Simulation summary

compound; theory; newly formed Si–S bond distance in product 1 [Å]; MBO(Si–S) for the new bond in the first product; Si Hirshfeld charge (first product) [e]; new H–O bond length in the second product [Å]; Mayer bond order of the new H-O bond in the second product
gas-phase formation of Si(OCH₃)₃(SCH₃) and CH₃OH from Si(OCH₃)₄ and CH₃SH by protonolysis; ωB97X-D3(BJ); 2.11; 1.18; 0.47; 0.96; 0.98